At the PBEsol+DMFT level, Ni5Cu2Ga in I4/mmm shows a largest lasting moment of a d shell in the paramagnet of 0.188 μB and a largest instantaneous moment of a d shell of 1.014 μB.
According to PBEsol+DMFT, a FePd₃Cu(010) slab in Cmcm (8.9 Å film) has a largest lasting moment of a d shell in the paramagnet of 2.983 μB and a largest instantaneous moment of a d shell of 3.087 μB.
At the PBEsol+DMFT level, MoTe2 in P21/m shows a largest lasting moment of a d shell in the paramagnet of 0.085 μB, a largest instantaneous moment of a d shell of 1.753 μB and a mass enhancement of the quasiparticles of 1.063.
According to PBEsol+DMFT, LiLa2FeO6 in R-3 (remark: not the ground state) has a largest lasting moment of a d shell in the paramagnet of 2.833 μB and a largest instantaneous moment of a d shell of 3.103 μB.
At the PBEsol+DMFT level, L12 TaCo3 in Pm-3m shows a largest lasting moment of a d shell in the paramagnet of 0.212 μB and a largest instantaneous moment of a d shell of 1.439 μB.
According to PBEsol+DMFT, Nb2RuSi2 in P4/mbm has a largest lasting moment of a d shell in the paramagnet of 0.045 μB, a largest instantaneous moment of a d shell of 1.733 μB and a mass enhancement of the quasiparticles of 1.144.
At the PBEsol+DMFT level, AuCoS₂ in R3̄m shows a largest lasting moment of a d shell in the paramagnet of 0.055 μB and a largest instantaneous moment of a d shell of 1.257 μB.
According to PBEsol+DMFT, a Fe_Cu center (4-fold site) in Mn₃Cu₃Se₈ in R3̄m (1 in 6) has a largest lasting moment of a d shell in the paramagnet of 3.029 μB and a largest instantaneous moment of a d shell of 3.305 μB.
At the PBEsol+DMFT level, WCr₂ in Fd3̄m shows a largest lasting moment of a d shell in the paramagnet of 0.246 μB and a largest instantaneous moment of a d shell of 1.940 μB.
At the PBEsol+DMFT level, the (10-11) surface of hexagonal FeGe in P6/mmm (7.7 Å film) shows a largest lasting moment of a d shell in the paramagnet of 1.250 μB, a largest instantaneous moment of a d shell of 2.058 μB and a mass enhancement of the quasiparticles of 2.686.
At the PBEsol+DMFT level, Ti substituting for In in InS in Pnnm (25% Ti) shows a largest lasting moment of a d shell in the paramagnet of 0.723 μB and a largest instantaneous moment of a d shell of 1.608 μB.
At the PBEsol+DMFT level, a Clᵢ⁰ center in Na₂PbMnCl₆ in R3 (30-atom cell) shows a largest lasting moment of a d shell in the paramagnet of 4.869 μB and a largest instantaneous moment of a d shell of 4.882 μB.
According to PBEsol+DMFT, a CoPt₄(110) slab in I4/m (4.3 Å film) has a largest lasting moment of a d shell in the paramagnet of 1.680 μB, a largest instantaneous moment of a d shell of 1.949 μB and a mass enhancement of the quasiparticles of 3.094.
At the PBEsol+DMFT level, a V_O⁰ center (site 1 of 5) in Ba₂NiTe₄O₁₀Cl₂ in P1̄ (38-atom cell) shows a largest lasting moment of a d shell in the paramagnet of 1.871 μB and a largest instantaneous moment of a d shell of 1.906 μB.
At the PBEsol+DMFT level, a TiIrCoAl(110) slab in P4mm (4.3 Å film) shows a largest lasting moment of a d shell in the paramagnet of 0.253 μB, a largest instantaneous moment of a d shell of 1.569 μB and a mass enhancement of the quasiparticles of 1.246.
At the PBEsol+DMFT level, Co₇Al in Fm3̄m shows a largest lasting moment of a d shell in the paramagnet of 0.735 μB and a largest instantaneous moment of a d shell of 1.651 μB.